Q: What does DFT (r2SCAN) give for an O atom (bonded to 1 In, 1 Ga and 1 Zn; 3.44 Å from the defect) at an O vacancy (charge +2; the missing O was bonded to 3 In and 1 Zn; nearest metals In at 1.8 Å, Zn at 2.2 Å, In at 2.4 Å, In at 2.6 Å and Zn at 3.3 Å) in amorphous InGaZnO4 (cooled at 270 K/ps) (remark: such values missed their lab check; a learned potential made the glass; includes a lasting rearrangement of the glass)?
A: The C_Q(¹⁷O) is 5.16 MHz and the asymmetry ηQ of the quadrupole coupling tensor is 0.73.